First-principles data

Compound & Symmetry & Case & Theory & Remark & Result \\
\hline
PdCuZn2 & P4/mmm & neutral Cu-on-Zn antisite, 32-atom cell & DFT (LDA) & - & N(E) within ~0.4 eV of E$_F$ 0.336 states/eV per atom \\
orthorhombic V$_3$Rh$_5$ & #38 & - & PBEsol+DMFT & - & max. long-lived d moment (PM state) 0.549 Bohr magnetons; maximum short-time (τ = 0) d-shell moment 1.968 Bohr magnetons \\
RbSb2Se4 & P-1 & - & DFT (r2SCAN) & - & mean atomic volume 31.6 Å3/atom \\
CsPdTe & C2/m & - & v2-sregTM & - & N(E) within ~0.4 eV of E$_F$ 0.414 states/eV per atom \\
cubic CaYPt$_2$ & #225 & Al-on-Pt substitution, substitution level 1/16 & DFT (LDA) & - & N(E) within ~0.4 eV of E$_F$ 0.475 states/eV per atom \\
MgY2Rh3 & P-3m1 & Pd substituting for Rh (next to 4 Mg and 4 Y), 1 in 18 & DFT (PBEsol) & - & ΔE$_{sub}$ -0.32 eV \\
monoclinic SnGeSSe & #11 & ultrathin sheet, 1 monolayer & r²SCAN+rVV10 & - & energy of cleavage 0.45 J m-2 \\
tetragonal SrCa$_3$Zn$_2$ & #123 & - & PET-OMAD-S (machine-learned potential) & - & formation energy -0.14 eV per atom \\
tetragonal Mg$_2$PdSn$_2$(101) slab & #141 & d$_{slab}$ = 9.1 Å & mBEEF & - & N(E) within ~0.2 eV of E$_F$ 0.205 states/eV per atom \\
monoclinic NaHf$_2$ZrO$_6$ & #8 & - & SevenNet-0 (machine-learned potential) & doubtful: the cell and its end members may not have kept one structure & excess enthalpy over a mechanical mixture of Cm NaZr$_3$O$_6$ and Cm NaHf$_3$O$_6$ -9.563 meV/atom \\
spinel zinc gallate & #227 & Sc-on-Ga substitution, substitution level 1/8 & PET-OMat-S (machine-learned potential) & - & ΔE$_{sub}$ -3.70 eV \\
MgB4 & Pnma & O substituting for B (5-fold site), 1 in 32 & DFT (LDA) & - & theoretical widest gap in the density of states around E$_F$ 0.575 eV; theoretical HOMO-LUMO gap 0.000 eV \\
Ti$_4$In & - & thin (010)-oriented layer, thickness ≈ 8 Å, indexed as {001} in the underlying tetragonal cell, Sn substituted for the outermost In & DFT (PBEsol) & - & WF 3.98 eV \\
tetragonal V$_5$Cr$_4$Zn & #123 & - & HISS & - & N(E) within ~0.2 eV of E$_F$ 0.546 states/eV per atom \\
monoclinic PbCO$_2$Cl(110) slab & #12 & d$_{slab}$ = 8.3 Å & PET-MAD-S 1.6 (machine-learned potential) & - & surface energy per unit area 0.24 J m-2 \\
ZrFeMnSi2 & I-4m2 & Mo on the Zr site (Mo_{Zr}), 1 out of 5 & r²SCAN+rVV10 & doubtful: it includes the strain energy of another functional's geometry & ΔE$_{sub}$ 2.71 eV \\